First-principles data

compound & symmetry & theory & shear modulus [GPa] & tensile modulus [GPa] \\
\hline
orthorhombic LiGaSiO₄ & #74 & DFT-r2SCAN & 102 & 254 \\
orthorhombic SrCu₂GeSe₄ & #40 & DFT-r2SCAN & 25 & 64 \\
LiAlSi2O3N2 & P63/mmc & DFT-r2SCAN & 98 & 246 \\
trigonal Mg₃MnNi₅ & #164 & DFT-r2SCAN & 63 & 161 \\
tetragonal Pr₄YAu₂Bi & #140 & r2SCAN+rVV10 & 27 & 70 \\
monoclinic ordered Ge₂.₅Si₀.₅As₂ & #12 & DFT-r2SCAN & 14 & 35 \\
hexagonal Ca₃IrIn₅ & #189 & DFT-r2SCAN & 28 & 70 \\
cubic NaSr₃O₃F & #217 & DFT-PBEsol & 43 & 107 \\